Calculated properties

Crystal, Symmetry, Case, Functional, Remark, Result
Au2GaSb (gold gallium antimonide), "I-42d, #122", "(110) facet, 6.4 Å thick film", PET-OMat-S (machine-learned potential), doubtful: the cell's symmetry or starting geometry may have kept it from a lower structure, γ_surf 0.3 J/m^2
BaSnS3 (barium tin sulfide), "Pnma, #62", "(010) facet, 7.9 Å thick film", r2SCAN+D3(BJ), -, calculated minimum direct band gap 1.636 eV